Simulation summary

Formula & System & Theory & Highest harmonic wavenumber [cm-1] \\
\hline
C₄H₄O₅²⁻(aq) & singlet, protonated at alcohol O; ligand, in any protonation state: L-malate & B3LYP-D4/C-PCM with no outer waters & 3572 \\
aqueous [CoF(H2O)5]²⁺ & octahedral, singlet & B3LYP-D4/C-PCM with no outer waters & 3770 \\
[PbF₂(OH)]- in aqueous media & trigonal-pyramidal geometry, singlet state & B3LYP-D4/C-PCM with no outer waters & 3781 \\
[CeCl₂(H₂O)₆]²⁺(aq) & square antiprismatic, singlet & B3LYP-D4/C-PCM with no outer waters & 3818 \\
aqueous [Hf(HPO4)(H2PO4)(OH)(H2O)3] & pentagonal bipyramidal, singlet, ligand bound by 3 phosphoryl O, protonated at phosphoryl O ×3; ligand, in any protonation state: phosphate & B3LYP-D4/C-PCM with no outer waters & 3907 \\
aqueous [Hf(C4H3O6)(OH)2(H2O)]⁻ & distorted octahedral, singlet, ligand bound by 1 alcohol O and 2 carboxyl O, protonated at alcohol O; ligand, in any protonation state: L-tartrate & B3LYP-D4/C-PCM with no outer waters & 3851 \\
[WO₂(C₆H₅O₇)(OH)]²⁻ dissolved in water & distorted octahedral, singlet, ligand bound by 1 alcohol O and 2 carboxyl O, protonated at carboxyl O; ligand, in any protonation state: citrate & B3LYP-D4/C-PCM with no outer waters & 3779 \\
aqueous [GeCl4(OH)2]²⁻ & octahedral, singlet & B3LYP-D4/C-PCM with no outer waters & 3754 \\
[InF₄(H₂O)₂]- in aqueous media & singlet octahedral complex & B3LYP-D4/C-PCM with no outer waters & 3816 \\
[Co(C₂H₃N₄)(H₂O)₅]⁺ dissolved in water & octahedral, quartet, ligand bound by 1 ring N; ligand, in any protonation state: 3-amino-1,2,4-triazole & B3LYP-D4/C-PCM with no outer waters & 3828 \\
[Co(NH₃)₄(H₂O)₂]³⁺(aq) & singlet octahedral complex & B3LYP-D4/C-PCM with no outer waters & 3790 \\
[HfCl₃(OH)₃]²⁻ dissolved in water & singlet octahedral complex & B3LYP-D4/C-PCM with no outer waters & 3829 \\